DFT results

LDA run on Co3Ni3Sb2 [P4mm] finished: E_f = -0.11 eV/atom
r²SCAN run on Cu4Ga3O8Sc [P-3m1] (remark: doubtful: it includes the strain energy of another functional's geometry) finished: E_f = -1.75 eV/atom